Simulation summary

LaPd6Si3 (P4/mmm) by DFT-r2SCAN => average volume per atom 17.7 Å^3/atom
rhenium mononitride (ReN) (P6_3/mmc, no. 194) by DFT-r2SCAN => magnetic moment 0.00 Bohr magnetons per atom
MgZnTe2 (Pna2_1, no. 33) by GLLB-SC => band gap calculated with the GLLB-SC functional 3.16 eV
VCu2Bi (Pm, no. 6) by r2SCAN+rVV10 => average volume per atom 17.0 Å^3/atom
Ga2RuO5 (P2/m) by DFT-r2SCAN => density ρ 5.98 g/cm3, E_compound − E_competing phases 46 meV/atom, cohesion energy 4.98 eV atom⁻¹
α-anhydrous magnesium sulfate by G0W0 with the Bethe-Salpeter equation (from r2SCAN) => lowest zero-momentum exciton energy E_X (G0W0/BSE) 8.85 eV, calculated E_b of the optical-gap exciton 1.05 eV
Ti2V9O12 (C2, no. 5) by r2SCAN+U (remark: the magnetic order is undecided) => maximum local magnetic moment 2.17 Bohr magnetons, saturation magnetic polarisation J_s 0.00 T, energy gain of the FM state over the most stable alternative spin configuration -201 meV per magnetic atom
CsRbKAuPb3Sn (Pc, no. 7), temperature: 300 by DFT-HSE06 => component of the lattice thermal conductivity tensor along c at 300 K (DFT-HSE06, BTE) 0.19 W/(m K)
HfV6Te8 (P-3m1, no. 164) by r2SCAN+rVV10 => average volume per atom 24.2 Å^3/atom
Sc3In3(NO3)2F16 (P-1, no. 2), start: r²SCAN by derived from DFT (r2SCAN) => starting DFT (r2SCAN) gap for G0W0 4.13 eV
dinickel boride (Ni2B) (I4/mcm, no. 140), (3 1 2) slab, spin-paired calculation by DFT-r2SCAN => surface energy γ 2.53 J/m2
Li3In3Sn5 (P6_3mc, no. 186), (11-20) slab by r2SCAN+rVV10 => surface energy γ 0.63 J/m2
tantalum monoarsenide (TaAs) (P6_3/mmc, no. 194) by DFT-r2SCAN => density ρ 12.25 g/cm3, E_compound − E_competing phases 38 meV/atom, cohesion energy 6.01 eV atom⁻¹, total DOS at the Fermi energy 0.22 per eV per atom
Mg2ZrB4O10 (Pc, no. 7) by derived from r2SCAN and from diffusion Monte Carlo on cohesion (with LDA's fixed nodes) => DMC cohesive energy density 0.775 eV/Å³
MgHfTa2N4 (Pmma, no. 51), (0 1 1) slab by DFT-r2SCAN => surface energy γ 2.43 J/m2
Au2HfS3 (P1, no. 1) by r2SCAN+rVV10 => magnetic moment 0.00 Bohr magnetons per atom
Ba4Ag2PbBi2Te4Se2 (R-3m, no. 166) by HSE06 with spin-orbit coupling => E_g,dir − E_g (HSE06+SOC) 0.14 eV, HSE06 band gap reduction due to spin-orbit coupling 0.08 eV, energy gap E_g from HSE06 neglecting spin-orbit interaction 0.21 eV
sodium beryllate (Na2BeO2) (Ibam, no. 72) by DFT-HSE06 => calculated E_g (direct) 5.72 eV
Cr3OsO6F2 (P2, no. 3) by r2SCAN+rVV10 => average volume per atom 10.1 Å^3/atom
HfWO4 (P2_1/c, no. 14) by DFT-r2SCAN => calculated band gap E_g 0.00 eV
K3MoN3 (Cmcm), (111) surface by DFT-r2SCAN => surface energy γ 0.77 J/m2
Cr2NbO6 (P2/c, no. 13) by r2SCAN+U => density ρ 4.72 g/cm3, E_compound − E_competing phases 66 meV/atom, total DOS at the Fermi energy 0.06 per eV per atom
orthorhombic dimanganese boride by DFT-r2SCAN => G 181 GPa, elastic modulus (E) 427 GPa
Au2VSb (I4/mmm, no. 139) by r2SCAN+rVV10 => density ρ 12.30 g/cm3, E_compound − E_competing phases 211 meV/atom, cohesion energy 3.78 eV atom⁻¹, total DOS at the Fermi energy 0.45 per eV per atom